{"compound": "orthorhombic Ti₇GeO₁₆", "space_group": "No. 47", "method": "HSE06 hybrid DFT", "E_form [eV atom⁻¹]": -2.98}
{"compound": "CuAlGeSiAs4", "space_group": "I-4", "method": "r2SCAN meta-GGA", "cohesive energy per atom [eV atom⁻¹]": 3.66}